Simulation summary

* BaMg2As2 (0001) [P-3m1] covered by Mo3Ga (111) [Pm-3n]: r²SCAN+rVV10 with HSE06 band edges (remark: this method failed a lab check: a barrier's change between two metals on one substrate) n-type Schottky barrier height 0.522 eV, p-type Schottky barrier height 1.05 eV
* Hf3Ca on an amorphous Al2O3 substrate: r²SCAN with HSE06 band edges (remark: a learned potential made the glass; doubtful) p-type Schottky barrier height 5.06 eV
* NbP (101) [I4_1md]/GeO2 (10-10) [P3_121], lattice match 3: r²SCAN+rVV10 shortest interatomic distance across the interface 2.13 Å
* Al (111) [Fm-3m]/GeSe (100) [Pnma]: r²SCAN+rVV10 shortest interatomic distance across the interface 2.83 Å, interface dipole potential step ΔV -0.132 eV
* MgBr2/WTe2 heterobilayer: r²SCAN+rVV10 with HSE06 band edges conduction band offset Ec(MgBr2) − Ec(WTe2) 1.37 eV
* P63/mmc Cd(0001) on I-42d CuPN2(100): r²SCAN+rVV10 shortest interatomic distance across the interface 2.25 Å, interface dipole potential step ΔV -1.40 eV
* monolayer PtSe2 contacted by NbSe2: r²SCAN+rVV10 unrelaxed W_sep 0.303 J/m2, interlayer distance 3.27 Å, work function Φ of the contact 5.77 eV, ΔE_vac on adding the sheet -0.334 eV
* Co2MnSi (111) [Fm-3m]/Ni3Sn4 (20-1) [C2/m]: r²SCAN+rVV10 ideal work of separation 3.68 J/m2, shortest interatomic distance across the interface 2.35 Å, Φ(Co2MnSi) − Φ(Ni3Sn4) -0.397 eV
* CF/WSSe heterobilayer: HSE06 with r²SCAN's spin-orbit shift theoretical energy gap of WSSe 1.90 eV, theoretical energy gap of CF 4.91 eV
* TiS2 (0001) [P-3m1]/MoSe2 (0001) [P6_3/mmc], lattice match 2: r²SCAN+rVV10 ideal work of separation 0.330 J/m2, shortest interatomic distance across the interface 3.41 Å, interface dipole potential step ΔV 0.732 eV
* HfTaB2 (Amm2, orthorhombic): r2SCAN total magnetic moment per atom 0.00 μB/atom
* LiPd (10-11) [P-6m2]/LaAlO3 (110) [Pm-3m]: r²SCAN+rVV10 (remark: this method failed a lab check: work of separation) ideal work of separation 1.21 J/m2
* Cu2O (110) [Pn-3m]/BAs (110) [F-43m]: r²SCAN+rVV10 ideal work of separation 1.08 J/m2, shortest interatomic distance across the interface 2.10 Å, interface dipole potential step ΔV -0.394 eV
* GaAs0.1875P0.1875Sb0.625/GaAsSb (81.25% Sb) heterojunction, strained to GaAs0.1875P0.1875Sb0.625 (001): HSE06 with spin–orbit coupling conduction band offset Ec(GaAs0.1875Sb0.8125) − Ec(GaAs0.1875P0.1875Sb0.625) 0.0310 eV, valence band offset Ev(GaAs0.1875P0.1875Sb0.625) − Ev(GaAs0.1875Sb0.8125) -0.252 eV, theoretical energy gap of GaAs0.1875P0.1875Sb0.625 0.842 eV, theoretical energy gap of GaAs0.1875Sb0.8125 0.621 eV
* monolayer MoSSe (Se side down) contacted by Mg (0001): r²SCAN+rVV10 with HSE06 band edges (remark: this method failed a lab check: a barrier's change between two contacts, against spectra) n-type Schottky barrier height 0.560 eV, p-type Schottky barrier height 1.39 eV
* NaPd4Zn8 (I4/mmm, tetragonal): r2SCAN calculated density 7.89 g/cm3, decomposition energy (negative if stable) 46 meV per atom, E_coh per atom 2.62 eV per atom, density of states at the Fermi level 0.31 per eV per atom
* CaSO4 (001) [Cmcm]/ZnO (10-10) [P6_3mc]: r²SCAN+rVV10 ideal work of separation 0.616 J/m2, shortest interatomic distance across the interface 2.04 Å, interface dipole potential step ΔV -0.287 eV
* Lu2MoO6 (C2/c, monoclinic): r2SCAN average volume per atom 12.2 Å^3/atom
* P63/mmc Ru(0001) on I-42d ZnSnAs2(110): r²SCAN+rVV10 with HSE06 band edges (remark: this method failed a lab check: a barrier's change between two metals on one substrate) n-type Schottky barrier height 0.0188 eV, p-type Schottky barrier height 0.625 eV
* Hf (10-10) [P6_3/mmc]/Ca2Al2O5 (110) [Ima2]: r²SCAN+rVV10 shortest interatomic distance across the interface 2.02 Å, interface dipole potential step ΔV 2.51 eV
* TaN (100) [Fm-3m]/KCl (100) [Fm-3m], lattice match 2: r²SCAN+rVV10 shortest interatomic distance across the interface 2.82 Å, interface dipole potential step ΔV 1.03 eV
* Tb (0001) [P6_3/mmc]/AlN (10-10) [P6_3mc], lattice match 3: r²SCAN+rVV10 (remark: this method failed a lab check: work of separation) ideal work of separation 2.67 J/m2
* CuAl (001) [C2/m]/CaZrO3 (010) [Pnma]: r²SCAN+rVV10 shortest interatomic distance across the interface 1.81 Å, interface dipole potential step ΔV 1.30 eV
* I-42d MgSiAs2(001) on I4/mmm Ba4As2O(001): r²SCAN+rVV10 with HSE06 band edges valence band offset Ev(MgSiAs2) − Ev(Ba4As2O) -1.08 eV, conduction band offset Ec(MgSiAs2) − Ec(Ba4As2O) -0.458 eV